Computed values

Si7C3 [Cm, monoclinic], Sb-on-Si substitution (site 4 of 7), site fraction 1/21
functional: DFT-LDA
remark: doubtful: it includes the strain energy of another functional's geometry
substitution energy: 1.53 eV

Li2Ag2TiS4 [I-42m, tetragonal], Zr-on-Ti substitution, site fraction 1/4
functional: PET-OMat-S (machine-learned potential)
substitution energy: -0.36 eV

ordered Sc3In0.5Ga0.5 [P4/mmm, tetragonal], Nb-on-Sc substitution (next to 4 In and 8 Sc), site fraction 1/24
functional: r2SCAN meta-GGA
substitution energy: 0.59 eV

chalcopyrite silver indium selenide [I-42d, tetragonal], Ni-on-Ag substitution, site fraction 1/8
functional: HSE06 hybrid DFT
remark: doubtful: it includes the strain energy of another functional's geometry
substitution energy: -0.12 eV

ordered Cd0.5Zn0.5S0.75Se0.25 [R3m, rhombohedral], Sb-on-Cd substitution (site 1 of 2), site fraction 1/8
functional: r2SCAN meta-GGA
remark: doubtful: the cell's symmetry or starting geometry may have kept it from a lower structure
substitution energy: 3.32 eV

Zr4GaSi [I422, tetragonal], Li-on-Ga substitution, site fraction 1/4
functional: r2SCAN meta-GGA
substitution energy: 2.53 eV

ordered CdSe0.5Te0.5 [Pmc21, orthorhombic], S-on-Se substitution, site fraction 1/8
functional: GGA-PBEsol
substitution energy: -0.09 eV

Y3ZrAs4 [Cmmm, orthorhombic], P-on-As substitution (next to 4 Y and 2 Zr), site fraction 1/16
functional: GGA-PBEsol
substitution energy: -0.25 eV

D019 WIr3, Fe-on-Ir substitution, site fraction 1/18
functional: MACE-MPA-0 (machine-learned potential)
substitution energy: 0.36 eV

V6AlSn [Pm-3], Si substituting for Al, 1 in 4
functional: PET-OMat-S (machine-learned potential)
substitution energy: -1.22 eV

Mg4LaY [F-43m, cubic], Ca-on-Y substitution, site fraction 1/8
functional: r2SCAN meta-GGA
substitution energy: -0.05 eV

WTi2Si2C5 [R3m], Ge substituting for C (site 3 of 5), 1 in 20
functional: PET-OMAD-S (machine-learned potential)
substitution energy: 2.57 eV